{"formula": "La2Rh2In", "sg": "P4/mbm", "case": "r2SCAN structure", "xc": "DFT (r2SCAN)", "areal ballistic conductance for transport normal to the (001) plane [×10¹⁵ S/m²]": 0.382, "areal ballistic conductance for transport normal to the (100) plane [×10¹⁵ S/m²]": 0.260, "areal ballistic conductance for transport normal to the (110) plane [×10¹⁵ S/m²]": 0.259, "areal ballistic conductance for transport normal to the (101) plane [×10¹⁵ S/m²]": 0.371, "areal ballistic conductance for transport normal to the (111) plane [×10¹⁵ S/m²]": 0.358}
{"formula": "beta-silicon nitride", "case": "point defect S_N, on the N site with 3 Si neighbours at a mean 1.74 Å, net spin 1 μB at charge -2 and 0 μB at charge -3, in a metastable form at charge -3", "xc": "hybrid DFT (HSE06)", "remark": "it has rearranged away from the named sites; one charge is never the lowest (negative U)", "triple acceptor level (2-/3-) above Ev [eV]": 4.52, "triple acceptor level (2-/3-) below Ec [eV]": 1.25}